Crystal & Symmetry & System & Functional & Result \\
\hline
cubic yttrium oxyfluoride & F-43m, no. 216 & holes & r2SCAN + SOC & highest power factor over relaxation time (300 K) 55 ×10¹⁰ W/(m K² s); highest power factor over relaxation time (600 K) 81 ×10¹⁰ W/(m K² s); highest power factor over relaxation time (900 K) 87 ×10¹⁰ W/(m K² s) \\
BaCaMgAsP & Cmc2_1, no. 36 & electrons & r2SCAN + SOC & highest power factor over relaxation time (with a coefficient of at least 100 microvolt per K, 300 K) 3.7 ×10¹⁰ W/(m K² s); highest power factor over relaxation time (with a coefficient of at least 100 microvolt per K, 600 K) 10 ×10¹⁰ W/(m K² s); highest power factor over relaxation time (with a coefficient of at least 100 microvolt per K, 900 K) 25 ×10¹⁰ W/(m K² s) \\